Calculated properties

Calculations on BaHCl2 (P2/m) with PET-OMat-S (machine-learned potential) yield an incompressibility of 28 GPa. Calculations on tetragonal Sr₂CaSbBrCl₂ (No. 123) with PBEsol+D3 yield an incompressibility of 33 GPa. With MACE-MPA-0 (machine-learned potential), we obtain for triclinic Sc₄LaBi₃O₁₂ (No. 1) an incompressibility of 101 GPa. Calculations on monoclinic CaPbCdO₂Br₂ (No. 8) with GGA-PBEsol yield an incompressibility of 42 GPa.